According to r2SCAN meta-GGA, orthorhombic YCo$_{2}$RhSi$_{2}$ in Imma, no. 74 has an interband ε2 (3 eV) of 12 and an interband ε2 (5 eV) of 8.1.
At the r2SCAN meta-GGA level, monoclinic La$_{3}$Cu$_{8}$Ga$_{3}$ in C2/m, no. 12 shows an interband ε2 (0.5 eV) of 86, an interband ε2 (0.75 eV) of 61, an interband ε2 (1 eV) of 48, an interband ε2 (1.25 eV) of 31, an interband ε2 (1.5 eV) of 23 and an interband ε2 (2 eV) of 17.
According to r2SCAN meta-GGA, orthorhombic Pd$_{5}$Se in Cmmm, no. 65 has an interband ε2 (0.5 eV) of 80, an interband ε2 (0.75 eV) of 63, an interband ε2 (1 eV) of 51, an interband ε2 (1.25 eV) of 42, an interband ε2 (1.5 eV) of 34 and an interband ε2 (2 eV) of 21.
At the r2SCAN meta-GGA level, rhombohedral ScMg$_{2}$Cu$_{9}$ in R$\bar{3}$m, no. 166 shows an interband ε2 (0.5 eV) of 132, an interband ε2 (0.75 eV) of 66, an interband ε2 (1 eV) of 31, an interband ε2 (1.25 eV) of 16, an interband ε2 (1.5 eV) of 10 and an interband ε2 (2 eV) of 11.